Computed values

Q: What does r2SCAN+rVV10//rev-vdW-DF2 give for the sublimation 1/2 In2(mmp)2(Me)4(s) → InC7H17O2(g) (P21/c molecular crystal with 2 formula units in the primitive unit cell) (remark: the same calculation in rev-vdW-DF2 missed its lab check on differences between like compounds)?
A: The sublimation enthalpy at 298 K is 150.8 kJ/mol.

Task: estimate the PBE0-D4//rev-vdW-DF2 result for solid Fe(tmeda)(hfac)2 (C2/c molecular crystal with 2 formula units in the primitive unit cell) (remark: the same calculation in rev-vdW-DF2 missed its lab check on differences between like compounds).
Answer: sublimation enthalpy at 298 K 97.9 kJ/mol

Task: estimate the r2SCAN-D4//rev-vdW-DF2 result for the sublimation 1/2 Mg2(thd)2(dmamp)2(s) → MgC17H33NO3(g) (crystal of discrete molecules packed in P-1, 1 f.u. in the primitive cell) (remark: the same calculation in rev-vdW-DF2 missed its lab check on differences between like compounds).
Answer: sublimation enthalpy at 298 K 197.1 kJ/mol

Q: What does r2SCAN+rVV10//rev-vdW-DF2 give for solid Cu(C5H2F7N2)2 (C5H2F7N2 has SMILES N=C(C(F)=C([NH-])C(F)(F)F)C(F)(F)F) (molecular crystal, space group P-1, 4 formula units per primitive cell) (remark: the same calculation in rev-vdW-DF2 missed its lab check on differences between like compounds)?
A: The sublimation enthalpy at 298 K is 143.3 kJ/mol.

Task: estimate the rev-vdW-DF2 result for the sublimation Ag2(thd)2(PEt3)2(s) → Ag2(thd)2(PEt3)2(g) (P-1 molecular crystal with 2 formula units in the primitive unit cell) (remark: this method missed its lab check on differences between like compounds; this functional's sublimation energies depend on the pseudopotentials).
Answer: sublimation enthalpy at 298 K 201.4 kJ/mol